Simulation summary

Mn3Ga2Al in Cmmm, +1.5% shear strain between [010] and [001]; HSE06; DOS within ~0.2 eV of EF: 0.352 states/eV per atom; spin polarization near the Fermi level: -18.91 %; maximum spin magnetic moment on a single atom: 4.277 Bohr magnetons
trigonal chromium hafnium arsenide (CrHfAs2) in P-3m1, +1% biaxial strain in the (0001) plane; N12; magnetization M: 0.00 μB per atom
Ti2MoSb in P4/mmm; LDA; formation energy from the elements: -0.37 eV/atom
orthorhombic lanthanum cobalt silicide (LaCoSi2) in Cmcm; PBEsol; V/N: 17.4 Å³ per atom
trigonal Ba3P6N8O6 in P-3; r2SCAN; formation energy from the elements: -1.80 eV/atom
cubic intermetallic ZrPtPdIn in F-43m; rMS-RPBEl; formation energy from the elements: -0.83 eV/atom
BaSrMg4In2Ga2 in Amm2; r2SCAN; formation energy from the elements: -0.39 eV/atom
orthorhombic lutetium molybdenum nitride (LuMoN3) in Cmcm; HSE06; theoretical band gap: 1.45 eV
tetragonal intermetallic Nb2MoAl in P4_2/mmc; HSE06; formation energy from the elements: -0.24 eV/atom
tetragonal CuAgCdSnS4 in I-4; HSE06; V/N: 23.1 Å³ per atom
tetragonal titanium niobium oxide (TiNbO4) in I-4m2, -2% uniaxial strain along [001]; HSE06; magnetization M: 0.12 μB per atom
tetragonal SrGe3Si in I4mm; PET-MAD-S 1.6 (machine-learned potential) (remark: without LO-TO splitting); highest optical phonon frequency at Γ: 273 1/cm
CsRbNa2BrCl3 in Cm; HSE06; V/N: 33.0 Å³ per atom
monoclinic LaYTl2Te3S in Pm; PET-MAD-S 1.6 (machine-learned potential); V/N: 35.1 Å³ per atom
cubic CdO2 in Pa-3; vdW-DF-C09; V/N: 12.5 Å³ per atom
orthorhombic yttrium gallium aluminum nitride (YGaAl2N4) in Pmm2; PET-OMat-S (machine-learned potential); lowest zone-centre optic mode frequency (negative when imaginary): 138.0 1/cm